Calculated properties

amorphous SiO2 with 4.1×10¹⁴ OH/cm², bis(ethylcyclopentadienyl)ruthenium adsorbed on a full inhibitor layer of octylphosphonic acid (bound by OctPO3H2 + OH* → PC8H18O3* + H2O; 4.1 per nm²), cell footprint 1.45 nm²
functional: transition-state theory on ωB97M-V//r²SCAN+rVV10
remark: not checked against measurements; one patch of a glass that a learned potential made; the slab has a lower form; with estimated vibrations
lg(k_des/s⁻¹), molecular desorption, T = 150 °C: 10.9
lg(k_des/s⁻¹), molecular desorption, T = 250 °C: 12.4